{"compound": "a Si dangling bond (backed by three N) near the interface of Si3N4 on the polar faces of Al0.25Ga0.75N", "system": "5.1 Å into the amorphous Si3N4 from interface 2, the N face, (000-1), of Al0.25Ga0.75N against Si3N4, total charge 0, reaction: Si• + HF → Si-F + H", "method": "r2SCAN", "remark": "one path at one site in one model; the start was held apart, and is no minimum; the path dips below its start; not checked against measurements", "reaction energy [eV]": -0.41}
{"compound": "a Si dangling bond (backed by three N) near the interface of Si3N4 on the polar faces of GaN", "system": "5.1 Å into the amorphous Si3N4 from interface 2, the N face, (000-1), of GaN against Si3N4, total charge 0, reaction: among the atoms of Si-H + NH3, a step that breaks Si-H, Si-H and N-H and forms Si-H, Si-H and H-N", "method": "HSE06", "remark": "one path at one site in one model; not checked against measurements", "reaction energy [eV]": 0.00}
{"compound": "intact Hf–O bond near the amorphous HfO2/amorphous InGa3Zn2O8 interface", "system": "3.0 Å into the amorphous HfO2 from interface 1, total charge 0, reaction: among the atoms of Hf-O + HF, a step that breaks O-Hf, O-H, O-Hf, O-Hf, Hf-O, Hf-O and Hf-F and forms Zn-O, O-Hf, O-Hf, O-Hf, O-Hf, O-Hf, O-H, Hf-F, Hf-O, Hf-F and Hf-O", "method": "HISS", "remark": "one path at one site in one model; may include a change elsewhere in the stack; not checked against measurements", "reaction energy [eV]": 0.05}
{"compound": "ordinary bond between two As atoms in the near-interface region of Al2O3 on (001)-oriented, As-terminated In0.5Ga0.5As", "system": "1.2 Å into the In0.5Ga0.5As from interface 2, the lower As-terminated (001) face of In0.5Ga0.5As against Al2O3, total charge +1, reaction: among the atoms of As-H-As, a step that breaks As-As and As-H and forms As-As and O-H", "method": "HISS", "remark": "one path at one site in one model; not checked against measurements", "reaction energy [eV]": 1.20}
{"compound": "interfacial Si dangling bond with two Si and one O neighbours at SiO2 on Si0.75Ge0.25(001) coherently strained to Si", "system": "0.7 Å into the Si0.75Ge0.25 from interface 2, total charge +1, reaction: among the atoms of Si-H + H on an anion, a step that breaks O-H and forms H-H", "method": "HSE06", "remark": "one path at one site in one model; the H2 is bound to the site; this method missed its lab check", "reaction energy [eV]": 0.15}
{"compound": "intact Ga–O bond near the amorphous Al2O3/amorphous In3GaZn2O8 interface", "system": "0.4 Å into the amorphous Al2O3 from interface 1, total charge 0, reaction: Ga-O + NH3 → Ga-NH2 + H-O", "method": "RPBE", "remark": "one path at one site in one model; the products have a lower arrangement; not checked against measurements", "reaction energy [eV]": 1.54}
{"compound": "germanium dangling bond with two O back-bonds and one Ge back-bond near the GeO2/Ge(001) interface (model no. 2)", "system": "1.1 Å into the amorphous GeO2 from interface 1, total charge 0, reaction: Ge• + HF → Ge-F + H", "method": "HSE06", "remark": "one path at one site in one model; an end point may not be fully relaxed; the path dips below its start; not checked against measurements", "reaction energy [eV]": 1.10}
{"compound": "a Si dangling bond (backed by two Ge and one O) near the interface of HfO2/SiO2 on Si0.75Ge0.25(001) strained to Si", "system": "0.4 Å into the Si0.75Ge0.25 from interface 4, the lower (001) face of Si0.75Ge0.25 against SiO2, total charge 0, reaction: Si-H + HF → Si-F + H2", "method": "HSE06", "remark": "one path at one site in one model; the molecule starts bonded to another atom; an end point may not be fully relaxed; the products have a lower arrangement; not checked against measurements", "reaction energy [eV]": -0.69}
{"compound": "O vacancy near the interface of monoclinic HfO2(001) on amorphous SiO2", "system": "2.2 Å into the amorphous SiO2 from interface 1, total charge 0, reaction: Si-Si + H2O → Si-OH + H-Si", "method": "HISS", "remark": "one path at one site in one model; an end point may not be fully relaxed; not checked against measurements", "reaction energy [eV]": -1.11}
{"compound": "Si2N• dangling-bond center near the nitrided SiO2/Si(110) interface", "system": "0.3 Å into the amorphous SiO2 from interface 2, total charge +1, reaction: N-H + H in a bond of the channel → bare N + H2", "method": "r2SCAN", "remark": "one path at one site in one model; not checked against measurements", "reaction energy [eV]": 0.40}
{"compound": "an O vacancy near the interface of Si4O5N2 on Si(001)", "system": "4.7 Å into the amorphous Si4O5N2 from interface 1, total charge 0, reaction: among the atoms of Si-Si + H2, a step that breaks H-H and forms Si-H and Si-H", "method": "r2SCAN+rVV10", "remark": "one path at one site in one model; may include a change elsewhere in the stack; not checked against measurements", "reaction energy [eV]": -2.58}
{"compound": "missing O atom near the interface of amorphous SiO2 with amorphous InGaZnO4", "system": "3.1 Å into the amorphous InGaZnO4 from interface 2, total charge 0, reaction: the O vacancy + H2 → 2 H on its cations", "method": "r2SCAN", "remark": "one path at one site in one model; an end point may not be fully relaxed; the path dips below its start; the path dips below its end; the reactants have a lower arrangement; not checked against measurements", "reaction energy [eV]": -0.90}
{"compound": "an N dangling bond (backed by two Ga and one Al) near the interface of Al2O3 on Al0.25Ga0.75N(0001)", "system": "1.1 Å into the Al0.25Ga0.75N from interface 2, the N face, (000-1), of Al0.25Ga0.75N against Al2O3, total charge 0, reaction: N• + H2 → N-H + H", "method": "HSE06", "remark": "one path at one site in one model; the start was held apart, and is no minimum; not checked against measurements", "reaction energy [eV]": -0.61}
{"compound": "O vacancy in the near-interface region of SiO2 on polar-face 4H-SiC", "system": "0.9 Å into the amorphous SiO2 from interface 1, the Si face, (0001), of 4H-SiC against SiO2, total charge 0, reaction: Si-Si + H2O → Si-OH + H-Si", "method": "HSE06", "remark": "one path at one site in one model; the bonds that change differ from those named; an end point may not be fully relaxed; not checked against measurements", "reaction energy [eV]": -0.27}
{"compound": "Ga DB backed by three N atoms near the interface of SiO2 with the polar faces of GaN", "system": "0.7 Å into the GaN from interface 1, the Ga face, (0001), of GaN against SiO2, total charge 0, reaction: Ga-H + H′2 → Ga-H′ + HH′", "method": "RPBE", "remark": "one path at one site in one model; an end point may not be fully relaxed; the path dips below its end; not checked against measurements", "reaction energy [eV]": -0.51}
{"compound": "missing O atom near the interface of amorphous HfO2 with amorphous InGaZnO4", "system": "2.0 Å into the amorphous InGaZnO4 from interface 2, total charge +2, reaction: H in the O vacancy + H on a nearby anion → the vacancy + H2", "method": "HSE06", "remark": "one path at one site in one model; an end point may not be fully relaxed; may include a change elsewhere in the stack; the path dips below its start; not checked against measurements", "reaction energy [eV]": 0.40}
{"compound": "As dangling bond (backed by two Ga and one As) near the interface of Al2O3 on As-terminated GaAs(001)", "system": "1.2 Å into the GaAs from interface 1, the upper As-terminated (001) face of GaAs against Al2O3, total charge 0, reaction: As• + H2 → As-H + H", "method": "r2SCAN+rVV10", "remark": "one path at one site in one model; the released atom ends up bonded, not free; not checked against measurements", "reaction energy [eV]": 0.25}
{"compound": "an O vacancy near the interface of amorphous Al2O3 on amorphous InGa3Zn2O8", "system": "6.7 Å into the amorphous InGa3Zn2O8 from interface 2, total charge +1, reaction: H in the O vacancy → the vacancy + H on a nearby anion", "method": "HSE06", "remark": "one path at one site in one model; the products have a lower arrangement; not checked against measurements", "reaction energy [eV]": -0.34}